compound; theory; remark; result; experimental value
ordered scheelite-type bismuth iron molybdate; HSE06+D3; "D3 may have made this false; in its own antiferromagnetic order"; magnetization M 0.00 μB/atom; -
potassium chloride; r²SCANh; of the electrons alone, at long wavelengths; "optical refractive index 1.49; Δn 0.000"; refractive index 1.48 (at 1030 nm)